When SiGe (space group R3m) is calculated with HSE06@PBE, the theoretical minimum vertical band gap is 1.035 eV. We ran PBE+D3(BJ) on a neutral Mg vacancy (next to 4 Te) in ordered Mg0.4Zn0.6Se0.2Te0.8 (space group Cm) (30-atom supercell) (remark: doubtful) and found that its net spin magnetisation per cell is 0.238 Bohr magnetons and its highest spin moment of any atom is 0.038 Bohr magnetons. We ran optB88-vdW on GeO4Ti (space group P63mc) (remark: doubtful: it includes the strain energy of another functional's geometry) and found that its enthalpy of mixing ΔH_mix from the P63/mmc end members TiO2 and GeO2 is -59.01 meV atom⁻¹. When a (11-20)-oriented surface of akimotoite (magnesium metasilicate) (space group R-3) (slab thickness = 4.7 Å) is calculated with optB88-vdW, the ionization potential is 7.1 eV. We ran PBE on a neutral Ni vacancy in C16 Zr2Ni (space group I4/mcm) (24-atom cell) and found that its mean density of states in a window of roughly ±0.4 eV centred on E_F is 1.207 states/eV per atom. When ordered Mg0.125Zn0.875S (space group P3m1) is calculated with MACE-MPA-0 (machine-learned potential), the average volume per atom is 21 Å³ per atom. We ran PBEsol on a substitutional Sn impurity at the Al site in ordered In0.5Al0.5N (space group P3m1) (at a (0001) biaxial strain of +1.6% (ordered structure's axes), site fraction 1/9) and found that its a-axis length is 3.360 Å, its unit-cell edge length c is 5.466 Å, its avg. dopant–NN distance (4 neighbors) is 2.145 Å and its relative change in mean atomic volume is 1.284 %. When a neutral Se antisite on the W site (next to 6 S) in ordered WS1.5Se0.5 (space group P3m1) (relative to the pure elements, supercell of 24 atoms) is calculated with PET-OMat-S+D3(BJ) (machine-learned potential), the defect formation energy is 5.6 eV. We ran LDA on TaAsBr (space group R3m) and found that its mean density of states in a window of roughly ±0.2 eV centred on E_F is 0.972 states/eV per atom and its average electron speed at the Fermi level is 2.082 10⁵ m/s. We ran r2SCAN on a neutral In vacancy in ordered ScIn0.5Al0.5O3 (space group R3) (40-atom supercell) and found that its net spin magnetisation per cell is 2.999 Bohr magnetons and its highest spin moment of any atom is 0.553 Bohr magnetons. We ran CHGNet 0.3.0 (machine-learned potential) on the (110) surface of MgZnO2 (space group P4/mmm) (12.7 Å film) and found that its surface energy σ is 0.6 J m⁻². When a (11-20)-oriented surface of sodium bismuth sulfide (NaBiS2) (space group R-3m) (slab thickness = 4.0 Å) is calculated with HSE06, the ionization potential is 5.4 eV. We ran r2SCAN+SOC on a (010)-oriented surface of N3Nb2Ti (space group Cmcm) (slab thickness = 15.3 Å) (remark: doubtful: it includes the strain energy of another functional's geometry) and found that its surface energy σ is 2.2 J m⁻². We ran HSE06 on Cd3Se2Te (space group Cmc21) and found that its theoretical band gap E_g is 1.1 eV. We ran r2SCAN on a (110)-oriented surface of magnesium telluride (MgTe) (space group Fm-3m) (slab thickness = 12.5 Å) and found that its surface energy σ is 0.5 J m⁻². When the (11-20) surface of CdHgTe2 (space group P3m1) (9.2 Å film) is calculated with HSE06+D3(BJ), the EA is 3.8 eV.